Simulation summary

ordered BaScAuTe2.5Se0.5 (Pm); HSE06; energy of mixing from BaScAuTe3 and BaScAuSe3 in the P21/m structure: 5.043 meV/atom